DFT results

Mn$_4$GaC$_2$As(11-20) slab (space group P-6m2), t$_{film}$ = 7.3 Å by DFT-LDA → density of states within about 0.2 eV of the Fermi level 0.743 states/eV per atom, spin polarisation near the Fermi level -34.83 %, largest spin moment on one atom 2.367 μB